{"compound": "Cs6Ni3As2P4", "space_group": "Cmcm", "method": "DFT-r2SCAN", "mean atomic volume [Å3/atom]": 30.9}
{"compound": "SiS2F12", "space_group": "P-3, trigonal", "method": "r2SCAN+rVV10", "mean atomic volume [Å3/atom]": 13.5}